First-principles data

crystal  space group  system  functional  remark  result
ordered ZnSn0.5Si0.5Sb0.5As1.5  P1  -  SevenNet-l3i5 (machine-learned potential)  without LO-TO splitting  highest phonon wavenumber at q = 0 (without LO–TO splitting) 319 cm⁻¹
ZnHgO2  C2/c  -  HSE06  -  computed E_g^dir 2.359 eV
intermetallic Nb2W  I4/mmm  -  WC  -  DOS within ~0.2 eV of E_F 0.977 states/eV per atom; average Fermi velocity 5.224 10⁵ m/s
hexagonal Gd2O3  P-3m1  -3.6% biaxial strain in the (10-10) plane, other dimensions held  HISS  -  highest spin magnetic moment among all atomic sites 6.901 Bohr magnetons; energy relative to the unstrained structure 40.11 meV atom⁻¹; average of the two in-plane principal stresses (tension taken as positive) -13.69 GPa
SrLu2S2H4  I4/mmm  -  CHGNet 0.3.0 (machine-learned potential)  without LO-TO splitting  highest phonon wavenumber at q = 0 (without LO–TO splitting) 1167 cm⁻¹
BeAg2SiS4  I-4  -  PBEsol  -  ⟨ε_∞⟩ 6.831; n_avg (long-wavelength limit, mean over directions) 2.614; n_e − n_o -0.102
Cu2HgBr2I2  P1  -  WC  -  softest optical mode frequency at q = 0 (negative if unstable) 30.42 cm⁻¹
ordered LuInSe2.5S0.5  Cm  -  optB88-vdW  -  m_e* 0.13 mₑ
magnesium gallium hafnium oxide (MgGa2HfO6)  R3  -2.4% uniaxial strain along [11-20]  r2SCAN  -  softest optical mode frequency at q = 0 (negative if unstable) 141.9 cm⁻¹; ⟨ε_∞⟩ 3.924; n_avg (long-wavelength limit, mean over directions) 1.981
ordered In1.5Al0.5S3  Cm  +1.2% shear strain between [100] and [010]  DD-r2SCANH  doubtful: the cells may differ in a second way, such as a distortion that only some of them made, so their differences needn't come from the stated change  computed E_g^dir 2.269 eV
Mo2Si3C5  R3m  +2% biaxial strain in the (0001) plane, other dimensions held  r2SCAN  -  softest optical mode frequency at q = 0 (negative if unstable) 82.26 cm⁻¹
lithium barium antimonide (Li4BaSb2)  R-3m  -  PBEsol  -  m_e* 0.37 mₑ
CaCdAsH  P63mc  +1.5% uniaxial strain along [11-20]  r2SCAN  -  static relative permittivity 16.2
F  Fmmm  -  HSE06+D3  doubtful: two programs disagree under rVV10  volume 15.9 Å³ per atom
YTi2Co2  Fmmm  -  HSE06  -  DOS within ~0.4 eV of E_F 0.628 states/eV per atom
TaMo2  Fd-3m  -  r2SCAN  -  electron-phonon interaction constant lambda 1.222; electronic mean free path at T = 300 K 1.657 nm
potassium zinc phosphide (KZnP)  P6_3/mmc  -  PBEsol  -  formation energy per atom -0.45 eV/atom
Ru3As7P5  P1  +1% uniaxial strain along [010]  r2SCAN  without LO-TO splitting  highest phonon wavenumber at q = 0 (without LO–TO splitting) 425 cm⁻¹
InAl2AsSb2  P3m1  -  PET-MAD-S 1.6 (machine-learned potential)  without LO-TO splitting  highest phonon wavenumber at q = 0 (without LO–TO splitting) 330 cm⁻¹
CsNbO3  R3m  -  r2SCAN  doubtful  directionally averaged hole effective mass (harmonic mean) 2.383 mₑ
copper silicide (Cu4Si)  Im-3m  -  AM05  -  formation energy per atom 0.39 eV/atom
CsPSSe2  Immm  +1.6% uniaxial strain along [100]  HSE06  -  longest center-to-vertex distance in the S coordination polyhedron 2.140 Å; average transverse strain -0.212 %
Sb2BiPTe2Se4  Cm  -  LDA  -  formation energy per atom -0.13 eV/atom
Br2ICl  C2/m  +1.5% biaxial strain in the (001) plane  rVV10  doubtful: it relaxed to a cell whose proportions differ from the given one's by over 8%  volume 32.7 Å³ per atom
gamma'-MoC  -  on the lattice of MoN  PBEsol  -  softest optical mode frequency at q = 0 (negative if unstable) 158.7 cm⁻¹
vanadium iridium silicide (V2Ir3Si)  P4/mmm  -  PBEsol  -  elastic tensor component C33 477.4 GPa; elastic tensor component C44 154.9 GPa; Drude ħω_p (rms average over x, y and z) 5.144 eV; unscreened plasma energy in the basal plane 5.497 eV; intraband plasma frequency ω_p (E ∥ c) 4.354 eV; directionally averaged resistivity–mean free path product 9.410 10⁻¹⁶ Ω m²
nickel zinc germanide (Ni2Zn2Ge)  P-3m1  -  SevenNet-0 (machine-learned potential)  -  elastic tensor component C44 32.48 GPa; ν_VRH 0.371; longitudinal sound velocity v_l (polycrystalline) 4.765 km/s; polycrystalline transverse sound velocity 2.157 km/s; Debye temperature derived from elastic moduli 301.3 K
In3AlPAs3  R3m  +1.5% uniaxial strain along [1-100]  r2SCAN  without LO-TO splitting  highest phonon wavenumber at q = 0 (without LO–TO splitting) 362 cm⁻¹
intermetallic LiPtGa  P6_3/mmc  on the lattice of ZrPtGa  r2SCAN  -  mean nearest-neighbor separation 2.705 Å; ⟨d_NN⟩ (Li site, 14-fold coordination) 2.980 Å
lithium cadmium tin bromide (Li2CdSnBr6)  R3  +1.5% biaxial strain in the (10-10) plane, other dimensions held  r2SCAN  -  energy relative to the unstrained structure 2.151 meV atom⁻¹; average of the two in-plane principal stresses (tension taken as positive) 0.803 GPa
TaRuFeZn  Imm2  -  PBEsol  -  DOS within ~0.4 eV of E_F 0.909 states/eV per atom; spin polarization near the Fermi level -41.95 %; highest spin magnetic moment among all atomic sites 0.700 Bohr magnetons
ordered Hf0.5Zr0.5NbGe  I4mm  -  r2SCAN+SOC  -  volume 18.4 Å³ per atom